DFT results

HSE06 hybrid DFT predicts that F₈Li₅Ni (Cmmm, #65) has a calculated bandgap energy of 3.30 eV.
HSE06 hybrid DFT gives Ag₂La₂O₂SSe (P4mm, #99) a calculated bandgap energy of 2.24 eV.